Simulation summary

At the r2SCAN+rVV10 level, Nb3Se4(10-10) (P6_3/m)/PdTe2(0001) (P-3m1) shows an ideal work of separation of 1.07 J/m², a shortest interatomic distance across the interface of 2.87 angstrom and a work function of Nb3Se4 minus that of PdTe2 of -1.21 eV.
At the r2SCAN+rVV10 level, P63/mmc Zn(0001) on P63/mcm Hf5Al3N(0001) shows an ideal work of separation of 2.71 J/m², a shortest interatomic distance across the interface of 2.00 angstrom and a work function of Zn minus that of Hf5Al3N of 1.13 eV.